When a neutral O vacancy defect (next to 1 Ti) in Ba$_2$ZrTiO$_6$ in P4mm, tetragonal (periodic cell with 30 atoms) is calculated with WC (remark: doubtful: the moment doesn't fit the electron count, so bands are partly filled on this k-mesh), the net spin magnetic moment per cell is 1.765 μB and the maximum spin magnetic moment on a single atom is 0.351 μB.
When the (10-11) surface of LaAl2Pb2 in P-3m1 (3.6 Å film) is calculated with PBE, the calculated bandgap is 0.0 eV.
We ran PET-OMAD-S+D3(BJ) (machine-learned potential) on an atomically thin sheet of W$_2$S$_3$Se in Cm, monoclinic (2-layer) and found that its cleaving energy is 1.0 J m-2.
We ran PBEsol on a neutral Ta vacancy defect (site 2 of 2) in Ta$_3$NbSi$_4$C$_8$ in I$\bar{4}$m2, tetragonal (periodic cell with 32 atoms) and found that its D(E) averaged from about 0.4 eV below to about 0.4 eV above E$_F$ is 0.348 states/eV per atom.
When Pd4SeO3 in I-42m is calculated with PBEsol, the crystal density is 8.021 g/cm³, the mean NN distance is 2.092 Å, the a is 4.468 Å, the c-axis lattice parameter is 11.46 Å, the mean bond length at the O site for 4-fold coordination is 2.093 Å and the mean bond length at the Se site for 4-fold coordination is 2.265 Å.
We ran PBEsol on the MnPdGe (10$\bar{1}$0) surface in P$\bar{6}$2m, hexagonal (16.3 Å thick) and found that its workfunction is 4.5 eV.
When the (11-20) surface of TaVN2 in P-6m2 (8.6 Å film) is calculated with PET-MAD-S 1.6 (machine-learned potential), the surface energy is 3.3 J m-2.
When Bi2SbAsSe3Te3 in Pm is calculated with PBE+D3 (remark: doubtful: it includes the strain energy of another functional's geometry), the formation energy is -0.2 eV per atom.
When the InGaAsBi (11$\bar{2}$0) surface in R3m, rhombohedral (4.4 Å thick) is calculated with HSE06+D4, the electron affinity is 3.4 eV.
We ran PBEsol on NbW$_3$C$_4$ in Pm$\bar{3}$m, cubic (remark: doubtful: the cell and its end members may not have kept one structure) and found that its mixing enthalpy with respect to Fm$\bar{3}$m NbC and Fm$\bar{3}$m WC is -22.73 meV atom⁻¹.
We ran PBEsol on a sheet of WSSe in P-3m1 (2 layers) and found that its electron affinity is 3.4 eV.
We ran PBEsol on a neutral native Se interstitial in wurtzite CdSe in P6$_3$mc, hexagonal (36-atom simulation cell, Cd-rich chemical potentials) and found that its energy of formation is 2.6 eV.
When SiH in P$\bar{3}$m1, trigonal is calculated with HSE06, the calculated largest gap near E$_F$ is 2.932 eV and the calculated HOMO-LUMO gap is 2.932 eV.
We ran PBE+D3(BJ) on an atomically thin sheet of 2H-CdI$_2$ (2-layer) and found that its CBM effective mass is 0.47 m₀.
When the (11-20) surface of SnGeSeTe in R3m (8.4 Å film) is calculated with PBEsol, the electron affinity is 4.1 eV.
When substitutional Si on the Al site in Mg$_2$AlIn in P2/m, monoclinic (1 out of 8) is calculated with PET-MAD-S 1.6 (machine-learned potential), the substitution energy is 0.4 eV.